First-principles data

At the r2SCAN+rVV10//rev-vdW-DF2 level, the elementary step NH3* ⟶ NH2* + H* on a Ru(0001) surface precovered with 1,5-cyclooctadiene at 1.3 nm⁻² (1.59 nm² cell, cod: 1,5-cyclooctadiene) (remark: the same calculation in rev-vdW-DF2 missed its lab check on clean surfaces' barriers; any barrier to entering the layer is left out) shows an energy of the transition state relative to the gas-phase reactant of 0.22 eV.

According to r2SCAN+rVV10, the band of the Hf-S stretch of SH bonded to Hf (mixed with the torsion of SH bonded to Hf; one mode per cell) at the reacting site after the step O-HfI3* + H2S → O-HfI2(SH)* + HI (earlier: HfI4 binds at O-H and loses I as HI) on α-cristobalite SiO2(101) with 4.9 single silanols per nm² (1.6 nm² cell) (remark: not checked against measurements; the product may have lower forms; less sure, as it couples to atoms that were held) has an infrared intensity (per cell, field normal to the surface) of 0.3 km/mol.

At the DFT-HSE06 level, titanium at the silicon position complexed with beryllium at the silicon position (Ti_Si–Be_Si) in 4H-SiC (4H polytype, charge 0, spin 1, on the hexagonal site of Si and the quasi-cubic site of Si, about Cs symmetry, nucleus: Be with 4 C at 1.79 to 2.05 Å, part of the defect, 2.04 Å from the atom with the most spin) shows a principal ⁹Be hyperfine value (smallest in size) of 4.11 MHz, a principal ⁹Be hyperfine value (middle in size) of 4.86 MHz and a principal ⁹Be hyperfine value (largest in size) of 6.75 MHz.

At the HSE06 ΔSCF on r2SCAN+rVV10 geometries level, a Ti atom (in C2H7O3Ti; bonded to 3 O, and to 2 O of the surface) of the adsorbed product of the step O-Ti(OMe)3* + H2O → O-Ti(OH)(OMe)2* + MeOH (earlier: Ti(OMe)4 monomer binds at O-H and loses OMe as MeOH) on hydroxylated anatase TiO2(001) slab with 4.7 terminally bound OH per nm² of surface (adsorption density 0.78 nm⁻²) (remark: its lab check passed, but had no case like this; the real surface's full reconstruction is left out; its calibration, in a metal, may not carry over; the product may have lower forms; less sure for a transition metal in a compound) shows a core-level Ti 2p3/2 binding energy (from the vacuum level of the adsorbate-free surface, calibrated to one measured line) of 463.30 eV.

According to r2SCAN+rVV10, a bilayer of GaSe-type Ga2SSe (Se-Ga-Ga-S from the bottom) on HfS2 with its upper layer shifted 5/12 of the cell's long diagonal from AbC CbbC stacking (sites lettered from the bottom, anions in capitals, strained to a common lattice, AbC AccA is at 1/3) (remark: not checked against measurements) has an energy relative to AbC AccA stacking of 8.78 meV per unit cell, an interlayer spacing between the facing atomic planes of 3.233 Å and an electrostatic potential step (vacuum above minus below) of -169.5 mV.

At the DFT-PBEsol level, polar orthorhombic (Pca21) Hf0.5Zr0.5O2 with Sc on 6.25% of the cation sites and P on 6.25% of the cation sites (stress-free, one quasi-random Hf14Zr14Sc2P2O64 cell) (remark: not checked against measurements) shows a mean optical permittivity of 5.19.

According to DFT-r2SCAN, an O atom (bonded to 4 Zn; 3.72 Å from the defect) at interstitial H (charge +1; as a hydroxyl; nearest metals Zn at 2.4 Å, Zn at 2.5 Å, Zn at 2.5 Å, Ga at 3.0 Å and Zn at 3.0 Å) in amorphous Ga-Zn oxide (Ga:Zn = 1:1) (remark: such values missed their lab check; a learned potential made the glass) has a quadrupole coupling C_Q of ¹⁷O of 1.57 MHz and a field-gradient asymmetry η of 0.82.

At the DD-PBE0 on HSE06 geometries level, manganese at the hafnium position (Mn_Hf) in HfZrO4 (Pc) (polar orthorhombic phase, Hf and Zr in alternate (001) planes, charge 0, spin 3/2, about C1 symmetry, nucleus: Zr with 7 O at 2.03 to 2.31 Å, 3.38 Å from the atom with the most spin) (remark: hardly checked against measurements for such a metal; the isotropic part is numerically unsure by about 3 MHz; the isotropic part lacks core polarization) shows an isotropic ⁹¹Zr hyperfine coupling a of -2.92 MHz.

At the harmonic transition-state theory on r2SCAN+rVV10//rev-vdW-DF2 level, the reaction RhCl3* → RhCl2* + Cl* on Si-terminated MnP-type RhSi(011) (axes b < a < c) precovered with 8.2 I per nm² (1.58 nm² cell) (remark: the same calculation in rev-vdW-DF2 missed its lab check on clean surfaces' barriers; the saddle has no imaginary mode on a rigid slab; may be too fast, as any rise to the separated fragments isn't counted) shows a log10 of the reaction probability per collision from the gas (300 °C, if the layer doesn't block it) of 0.0.

At the RPBE//rev-vdW-DF2 level, EtCpH adsorbed on Al/Ru-terminated RuAl(110) (EtCpH: 1-ethylcyclopentadiene) (remark: the same calculation in rev-vdW-DF2 missed its lab check) shows an adsorption energy (negative if bound) of -0.51 eV and a formation energy (against CH4(g) and H2(g)) of 7.44 eV.

At the DFT-HSE06 level, zirconium at the aluminum position complexed with zirconium at the aluminum position (Zr_Al–Zr_Al) in AlN (charge -1, spin 1/2, about Cs symmetry, nucleus: N with 3 Al at 1.87 to 1.88 Å and 2 Zr at 2.17 to 2.62 Å, 2.62 Å from the atom with the most spin) shows an isotropic ¹⁴N hyperfine coupling a of -1.36 MHz, an axial ¹⁴N hyperfine coupling b (A∥ = a + 2b) of 1.50 MHz, a quadrupole coupling eQVzz/h of ¹⁴N of -1.04 MHz, a field-gradient asymmetry η of 0.69, a net spin on the atom (in its Voronoi cell) of 0.044 electrons and a net p spin on the atom (in its PAW sphere) of 0.012 electrons.

At the DFT-HSE06 level, Sr on Hf's site next to a vacancy of O in HfO2 (Pca21) (in its lowest form at each charge) (remark: the supercell may bias an open shell's anisotropy; not checked against measurements) shows a change in formation energy at a hydrostatic volume change of -1.5% (charge -1, Fermi level at the valence band top) of 196 meV, a change in formation energy at a hydrostatic volume change of +1.5% (charge -1, Fermi level at the valence band top) of -194 meV, a change in formation energy at -2% biaxial strain in the (001) plane (charge -1, Fermi level at the valence band top) of 238 meV, a change in formation energy at +2% biaxial strain in the (001) plane (charge -1, Fermi level at the valence band top) of -299 meV, a change in formation energy at -1% strain under uniaxial stress along [100] (charge -1, Fermi level at the valence band top) of 32 meV and a change in formation energy at +1% strain under uniaxial stress along [100] (charge -1, Fermi level at the valence band top) of -35 meV.